[PBEsol + Landauer transport] fcc Cu Σ3(112)[1-10] symmetric tilt GB with Si solute, substitutional at Cu site, 3.19 solute atoms/nm² (remark: the same calculation in r2SCAN missed its lab check on pure metals' clean boundaries; may not be converged): change in specific resistance relative to the clean grain boundary = 0.135 fΩ m², RA product = 0.240 fΩ m², average probability of electron reflection = 21.3 %, G/A (Landauer) = 0.8880 ×10¹⁵ S/m²
[CCSD(T)//PBE0-D3(BJ)] gas-phase reaction AgCl(C2Me2) → AgCl + butyne, C2Me2: 2-butyne, butyne: 2-butyne (remark: not checked against measurements): bond dissociation enthalpy, ΔH_298 = 120.0 kJ/mol